rhombohedral La₂AsTe in R3̄m (+0.5% biaxial strain in the (11-20) plane) was studied in DFT-r2SCAN, where its density of states within about 0.2 eV of the Fermi level equals 0.443 states/eV per atom, its mean Fermi velocity equals 5.344 10⁵ m/s, its energy relative to the unstrained cell equals 0.575 meV/atom and its mean in-plane stress, positive in tension equals 0.576 GPa.
HgGe2Sn2Te5 in Imm2 was studied in DFT-r2SCAN, where its density of states within about 0.2 eV of the Fermi level equals 0.277 states/eV per atom.
Within HISS, TaTiMo2 in Cmmm (on the lattice of TaWMo2) is found to have a density of states within about 0.2 eV of the Fermi level of 0.867 states/eV per atom and a mean Fermi velocity of 4.180 10⁵ m/s.
Within DFT (LDA), tetragonal ZrCuGa₂ in P4/nmm is found to have a density of states within about 0.2 eV of the Fermi level of 0.375 states/eV per atom.
MgScRh in I4mm was studied in DFT-r2SCAN (remark: doubtful), where its density of states within about 0.2 eV of the Fermi level equals 0.254 states/eV per atom, its mean Fermi velocity equals 2.697 10⁵ m/s, its Drude plasma energy (along c) equals 1.997 eV and its resistivity times mean free path, ρλ (along c) equals 47.63 10⁻¹⁶ Ω m².
tetragonal YGaGe₂ in P4/mmm was studied in DFT (LDA), where its density of states within about 0.2 eV of the Fermi level equals 0.349 states/eV per atom, its shear modulus (Hill average) equals 38.10 GPa, its Young's modulus (Hill average) equals 99.31 GPa, its elastic constant C11 equals 123.9 GPa, its elastic constant C12 equals 63.69 GPa and its elastic constant C13 equals 66.74 GPa.
cubic RuCuGa₂ in Fm3̄m was studied in LDA (VWN), where its density of states within about 0.2 eV of the Fermi level equals 0.489 states/eV per atom and its mean Fermi velocity equals 6.252 10⁵ m/s.
Within DFT-PBEsol, C49 HfSi₂ in Cmcm (at 4 GPa) is found to have a density of states within about 0.2 eV of the Fermi level of 0.213 states/eV per atom.
Within HSE03, Rh in P63/mmc (-2% biaxial strain in the (0001) plane) is found to have a density of states within about 0.2 eV of the Fermi level of 1.149 states/eV per atom.
Within r2SCAN+D3(BJ), trigonal Pd₂Tl₃ in P3̄m1 is found to have a density of states within about 0.2 eV of the Fermi level of 0.281 states/eV per atom.
Sc4Ti2MgZnN2 in I4/mmm was studied in DFT-HSE06, where its density of states within about 0.2 eV of the Fermi level equals 0.368 states/eV per atom.
Within DFT-PBEsol, tetragonal NbRh₂Al in P4/mmm is found to have a density of states within about 0.2 eV of the Fermi level of 0.540 states/eV per atom, a mean Fermi velocity of 5.739 10⁵ m/s, a shear modulus (Hill average) of 113.8 GPa, a Young's modulus (Hill average) of 292.9 GPa, an elastic constant C11 of 395.2 GPa and an elastic constant C12 of 119.5 GPa.
orthorhombic Pt₂IrGe in Fmmm was studied in DFT (LDA), where its density of states within about 0.2 eV of the Fermi level equals 0.662 states/eV per atom.
orthorhombic Ta₅Pt in Cmmm was studied in DFT-PBEsol, where its density of states within about 0.2 eV of the Fermi level equals 0.764 states/eV per atom, its shear modulus (Hill average) equals 80.71 GPa, its Young's modulus (Hill average) equals 216.7 GPa, its Drude plasma energy (mean over directions) equals 5.261 eV, its resistivity times mean free path, ρλ (mean over directions) equals 9.245 10⁻¹⁶ Ω m² and its Poisson's ratio (Hill average) equals 0.342.
C54 TiSi2 in Fddd (+2.4% uniaxial strain along [100], other dimensions held) was studied in DFT-r2SCAN, where its density of states within about 0.2 eV of the Fermi level equals 0.344 states/eV per atom, its energy relative to the unstrained cell equals 8.074 meV/atom and its uniaxial stress, positive in tension equals 7.331 GPa.
orthorhombic Y₂ZnAl in Imm2 was studied in DFT-PBEsol, where its density of states within about 0.2 eV of the Fermi level equals 0.848 states/eV per atom, its mean Fermi velocity equals 2.822 10⁵ m/s, its shear modulus (Hill average) equals 28.65 GPa, its Young's modulus (Hill average) equals 74.53 GPa, its Drude plasma energy (mean over directions) equals 3.216 eV and its resistivity times mean free path, ρλ (mean over directions) equals 17.16 10⁻¹⁶ Ω m².